Q: What does full matrix elements in PBEsol, on HSE06's bands give for chalcopyrite CuBTe$_2$ (carriers: holes)?
A: The hole mobility from full matrix elements is 2900 cm²/(V s).

Q: What does HSE give for AlBe$_3$PSe$_3$ (Pmn2$_1$)?
A: The theoretical least direct gap is 2.55 eV, the theoretical band gap with spin-orbit coupling is 2.54 eV, the density is 3.72 g/cm³ and the energy above competing phases is 23 meV/atom.

Task: estimate the GGA-PBEsol result for Li16Cu32GaGe3Si12 (Im-3m).
Answer: volume 11.6 Å³ per atom

Task: estimate the a learned potential, on a structure that the potential relaxed and DFT didn't result for MoRhBa$_2$O$_6$ (I4/mmm).
Answer: volume by a learned potential, on a structure that it relaxed and DFT didn't 13.23 Å³ per atom, formation energy by a learned potential, on a structure that it relaxed and DFT didn't -2.340 eV per atom and energy above rivals by a learned potential, on a structure that it relaxed and DFT didn't 110 meV per atom